Calculated properties

WReS<sub>4</sub> in P-6m2, at 6 GPa; r²SCAN+rVV10; density of states within about 0.2 eV of the Fermi level: 0.548 states/eV per atom